Calculated properties

CGeSi4 in Imm2, #44, (100) surface, 3.6 Å thick film by GGA-PBE => conduction band minimum below the vacuum level 4.06 eV
BaSrHfTiO6 in Pmm2 by revPBE (remark: doubtful: it includes the strain energy of another functional's geometry) => ΔH_f -3.00 eV/atom